DFT results

Crystal  Symmetry  Case  Method  Remark  net unpaired spin inside the atomic Voronoi polyhedron [electrons]
monoclinic HfO2  P21/c  Ca on Hf's site next to Ti on Hf's site, charge -1, spin 1/2, about C1 symmetry, nucleus: Hf with 7 O at 2.02 to 2.28 Å, 2.15 Å from the atom with the most spin  DD-PBE0 on HSE06 geometries  this charge is never the stable one  -0.002
4H-silicon carbide  -  C–Sc complex (C_Si–Sc_Si), 4H polytype, charge 0, spin 1/2, on the hexagonal site of Si and the quasi-cubic site of Si, about Cs symmetry, nucleus: Sc with 4 C at 2.10 to 2.23 Å, part of the defect, 3.0 Å from the atom with the most spin  DD-PBE0 on HSE06 geometries  -  0.009